DFT results

Formula, Space group, System, Functional, Result
MgZr2O5, Cmcm, -, SevenNet-0 (machine-learned potential), V/N 13.9 Å³ per atom
Hf2ZrMoN4, P3m1, -, PBEsol, heat of formation -1.30 eV/atom
ScAl3N4, Pm-3m, +3% [110] uniaxial strain, PBEsol, computed E_g^dir 1.728 eV
antifluorite Be2C, -, (110) in-plane biaxial strain of +0.8%, SevenNet-l3i5 (machine-learned potential), strain-induced change in total energy 1.409 meV atom⁻¹; mean biaxial stress (tension positive) 4.164 GPa